r2SCAN gives Au1 In1 Mg1 (space group No. 189) a volume of 20 A^3/atom.
r2SCAN+U gives Fe1 O4 Se1 (space group No. 62) a volume of 13 A^3/atom.
r2SCAN predicts that Sr3Pt4In4 (space group Immm) has a volume of 24 A^3/atom.
r2SCAN+rVV10 predicts that Br6 Pa1 Pu1 (space group No. 12) has a volume of 36 A^3/atom.